First-principles data

Calculations on H2O adsorbed on α-quartz SiO2(0001) with 9.7 geminal silanols per nm² (coverage 0.70 per nm², intact) with RPA@PBEsol//r²SCAN+rVV10 (remark: the same calculation in CCSD(T)-corrected RPA+rSE missed its lab check) yield a binding energy to the surface (negative if bound) of -0.37 eV.
With RPBE-D3//r²SCAN+rVV10, we obtain for SiH2I2 on Si(100)-(2×1) where every dimer carries one OH on one atom and one H on the other, the OH always on the same side of the row (adsorbed as the whole molecule, 0.85 per square nanometre) (remark: not checked against measurements) a binding energy to the surface (negative if bound) of -0.48 eV.
With r²SCAN+rVV10, we obtain for BuNH2 adsorbed on Si0.5Ge0.5(100)-(2×1), with one H on each dimer atom (adsorbed as the whole molecule, 0.82 per square nanometre) (remark: not checked against measurements; one random arrangement of the alloy) a binding energy to the surface (negative if bound) of -0.41 eV.
With optB88-vdW//rev-vdW-DF2, we obtain for C2H6 on the Co/Si-terminated (110) surface of CoSi2 (remark: the same calculation in rev-vdW-DF2 missed its lab check) a ΔE_ads (negative for stable adsorption) of -0.31 eV and a formation energy relative to CH4(g) and H2(g) of 0.40 eV.
With RPBE-D3//r²SCAN+rVV10, we obtain for Ti(OtBu)4 adsorbed on hydroxylated α-Al2O3(0001), with 15.3 bridging OH per nm² (adsorbed as the whole molecule, 0.73 per square nanometre) (remark: not checked against measurements) a binding energy to the surface (negative if bound) of -1.19 eV.
Calculations on the TiCl4/In0.5Ga0.5As(110) adsorption system with a bare substrate (adsorbed as the whole molecule, 0.69 per square nanometre) with HSE06-D3//r²SCAN+rVV10 (remark: the same calculation in r2SCAN+rVV10 missed its lab check; the alloy is an ordered stand-in) yield a binding energy to the surface (negative if bound) of -1.37 eV.
With rev-vdW-DF2, we obtain for GaCl3 on an otherwise clean Ru(0001) surface (adsorbed as the whole molecule, 0.99 per square nanometre) (remark: the same calculation in r2SCAN+rVV10 missed its lab check; counts from the monomer, though the vapour can be largely dimers; at best metastable, as a reacted form is lower in r2SCAN+rVV10) a binding energy to the surface (negative if bound) of -2.34 eV.
With optB88-vdW//rev-vdW-DF2, we obtain for adsorbed IrCl(CO)3 on the Si-terminated (011) facet of IrSi (axes chosen so that b < a < c) (remark: the same calculation in rev-vdW-DF2 missed its lab check; some starts fell apart, so it may be short-lived) a ΔE_ads (negative for stable adsorption) of -2.88 eV and a ΔE_f (vs. Ir(s), CH4(g), H2O(g), HCl(g), H2(g)) of 3.04 eV.
With r²SCAN+rVV10, we obtain for butanal adsorbed on diamond(100)-(2×1), with one H on each dimer atom (adsorbed as the whole molecule, 0.99 per square nanometre) (remark: not checked against measurements) a binding energy to the surface (negative if bound) of -0.41 eV.
With optB88-vdW//rev-vdW-DF2, we obtain for CH2CCCCH2 adsorbed on Ru/Si-terminated CsCl-type RuSi(110) (remark: the same calculation in rev-vdW-DF2 missed its lab check) a ΔE_ads (negative for stable adsorption) of -2.29 eV and a formation energy relative to CH4(g) and H2(g) of 6.73 eV.
With rev-vdW-DF2//r²SCAN+rVV10, we obtain for atomic O adsorbed on β-Si3N4(0001) with 6.0 Si-H and 6.0 NH per nm² (coverage of 0.67 × 10¹⁴ cm⁻²) (remark: not checked against measurements; at best metastable, as a reacted form is lower in r2SCAN+rVV10; a bond of the surface opens) a binding energy to the surface (negative if bound) of -2.94 eV and an E_ads (vs. ½ O2) of 0.14 eV.
Calculations on the AsH3/NiAl(110) adsorption system with a bare substrate (adsorbed as the whole molecule, 1.08 per square nanometre) with vdW-DF2 (remark: the same calculation in r2SCAN+rVV10 missed its lab check; at best metastable, as a reacted form is lower in r2SCAN+rVV10) yield a binding energy to the surface (negative if bound) of -0.16 eV.
With RPBE-D3//r²SCAN+rVV10, we obtain for WF6 on the clean rutile SnO2(110) surface (adsorbed as the whole molecule, 0.78 per square nanometre) (remark: not checked against measurements; partly dissociated, with a bond stretched by over 18%; depends on the slab's thickness) a binding energy to the surface (negative if bound) of -0.78 eV.
With rev-vdW-DF2, we obtain for C2H6 on W(110) (remark: this method missed its lab check) a ΔE_ads (negative for stable adsorption) of -0.25 eV and a formation energy relative to CH4(g) and H2(g) of 0.47 eV.
With rev-vdW-DF2, we obtain for AlMe2(OiPr) adsorbed on Mo(110), with half a layer of O in threefold hollows (2×1) (adsorbed as the whole molecule, 0.89 per square nanometre) (remark: not checked against measurements; counts from the monomer, though the vapour can be largely dimers; at best metastable, as a reacted form is lower in r2SCAN+rVV10) a binding energy to the surface (negative if bound) of -2.15 eV.
Calculations on O2 on the fluorinated (001) surface of monoclinic HfO2 carrying 7.6 bridging F atoms per nm² (adsorbed as the whole molecule, 0.95 per square nanometre) with rev-vdW-DF2//r²SCAN+rVV10 (remark: not checked against measurements; one of several forms of this termination; the surface is metastable, as it has a lower form) yield a binding energy to the surface (negative if bound) of -0.19 eV.
Calculations on RuCp2 adsorbed on hydroxylated bixbyite In2O3(111), with 3.4 bridging OH per nm² (coverage 0.56 per nm², intact) with RPBE-D3//r²SCAN+rVV10 (remark: not checked against measurements) yield a binding energy to the surface (negative if bound) of -0.75 eV.
Calculations on NH3 on the clean WC(0001) surface, W-terminated (adsorbed as the whole molecule, 1.14 per square nanometre) with RPBE (remark: the same calculation in r2SCAN+rVV10 missed its lab check) yield a binding energy to the surface (negative if bound) of -0.79 eV.
Calculations on WF6 adsorbed on fluorinated bixbyite Y2O3(111) with 3.1 bridging F per nm² (adsorbed as the whole molecule, 0.52 per square nanometre) with HSE06-D3//r²SCAN+rVV10 (remark: not checked against measurements) yield a binding energy to the surface (negative if bound) of -2.79 eV.
Calculations on CH2NH adsorbed on Si-terminated ZrSi2(021) (axes c < a < b) with RPBE//rev-vdW-DF2 (remark: the same calculation in rev-vdW-DF2 missed its lab check) yield a ΔE_ads (negative for stable adsorption) of -1.17 eV and a ΔE_f (vs. CH4(g), NH3(g), H2(g)) of 1.29 eV.
Calculations on SiO adsorbed on Mo/Si-terminated tetragonal MoSi2(110) with rev-vdW-DF2 (remark: this method missed its lab check) yield a ΔE_ads (negative for stable adsorption) of -2.40 eV and a ΔE_f (vs. H2O(g), SiH4(g), H2(g)) of -1.09 eV.
With vdW-DF2, we obtain for MoO2Cl2(ads) on bare β-phase Mo2N(001) (adsorbed as the whole molecule, 0.69 per square nanometre) (remark: the same calculation in r2SCAN+rVV10 missed its lab check; the surface is metastable, as it has a lower form) a binding energy to the surface (negative if bound) of -4.30 eV.
Calculations on thiophene adsorbed on 4H-SiC(0001), with one OH on each top Si atom (coverage 1.02 per nm², intact) with r²SCAN+rVV10 (remark: not checked against measurements; an idealized termination) yield a binding energy to the surface (negative if bound) of -0.42 eV.
Calculations on CF3COOH on a free-standing MoS2 monolayer (adsorbed as the whole molecule, 0.72 per square nanometre) with rev-vdW-DF2//r²SCAN+rVV10 (remark: not checked against measurements) yield a binding energy to the surface (negative if bound) of -0.31 eV.
Calculations on OCHNCO on Cu(111) with RPBE//rev-vdW-DF2 (remark: the same calculation in rev-vdW-DF2 missed its lab check) yield a ΔE_ads (negative for stable adsorption) of 0.24 eV and a reaction energy of formation from gaseous H2O, CH4, NH3 and H2 of 5.61 eV.
With optB88-vdW//rev-vdW-DF2, we obtain for F adatom on Rh(111) precovered with 6.0 N atoms per nm² (1.01 nm² surface supercell) (remark: the same calculation in rev-vdW-DF2 missed its lab check on clean surfaces; the layer has a lower arrangement that the search missed) a ΔE_ads (negative for stable adsorption) of -3.51 eV and a coverage-induced change in adsorption energy from the clean surface (positive if weaker) of 0.24 eV.
Calculations on cyclo[CH(SiCl3)CHCHCHCH] on Si-terminated C54 TiSi2(111) with RPBE//rev-vdW-DF2 (remark: the same calculation in rev-vdW-DF2 missed its lab check) yield a ΔE_ads (negative for stable adsorption) of 0.42 eV and a reaction energy of formation from gaseous HCl, SiH4, CH4 and H2 of 4.94 eV.
Calculations on Al(N(CH3)2)(C2H5)2/Al3Ta(110) (Al-terminated) with r²SCAN+rVV10//rev-vdW-DF2 (remark: the same calculation in rev-vdW-DF2 missed its lab check; some starts fell apart, so it may be short-lived) yield a ΔE_ads (negative for stable adsorption) of -2.34 eV and a reaction energy to form it from solid aluminum and gaseous CH4, NH3 and H2 of 2.71 eV.
Calculations on SiMe2Cl2 adsorbed on hydroxylated monoclinic ZrO2(-111), with 4.5 bridging OH per nm² (adsorbed as the whole molecule, 0.75 per square nanometre) with r²SCAN+rVV10 (remark: not checked against measurements; partly dissociated, with a bond stretched by over 18%; at best metastable, as a reacted form is lower in r2SCAN+rVV10; a bond of the surface opens) yield a binding energy to the surface (negative if bound) of -0.94 eV.
Calculations on benzene adsorbed on bare NiSi(010), in the setting Pnma, whose b is the shortest axis (adsorbed as the whole molecule, 0.89 per square nanometre) with vdW-DF2 (remark: not checked against measurements; the thin slab distorts; the surface is metastable, as it has a lower form) yield a binding energy to the surface (negative if bound) of 0.10 eV.
Calculations on an adsorbed Cl atom on the Al-terminated RuAl(100) surface precovered with 5.6 CH3/nm² (1.07 nm² surface supercell) with r²SCAN+rVV10//rev-vdW-DF2 (remark: the same calculation in rev-vdW-DF2 missed its lab check on clean surfaces) yield a ΔE_ads (negative for stable adsorption) of -3.79 eV and a coverage-induced change in adsorption energy from the clean surface (positive if weaker) of 0.41 eV.
Calculations on RuCp2 adsorbed on bare rutile TiO2(110) (adsorbed as the whole molecule, 0.87 per square nanometre) with r²SCAN+rVV10 (remark: not checked against measurements; depends on the slab's thickness) yield a binding energy to the surface (negative if bound) of -0.88 eV.